Calculated properties

formula; space group; case; functional; result
GeSi3O8; Immm; -1.5% biaxial strain in the (001) plane; PBEsol; "lowest q = 0 optical phonon frequency ν_opt (minus sign if imaginary) 186.7 cm^-1; ε∞ (isotropic average) 3.604; mean long-wavelength refractive index 1.898"
trigonal Hg3S2Te; No. 156; in the unit cell of Cd3S2Te; PBE; lowest q = 0 optical phonon frequency ν_opt (minus sign if imaginary) 15.20 cm^-1
thallium monoiodide; -; two-dimensional crystal, strained +2% along both in-plane axes; LDA; lowest q = 0 optical phonon frequency ν_opt (minus sign if imaginary) 19.90 cm^-1
trigonal IrCo2Si6; No. 164; -; SevenNet-0 (machine-learned potential); lowest q = 0 optical phonon frequency ν_opt (minus sign if imaginary) 26.03 cm^-1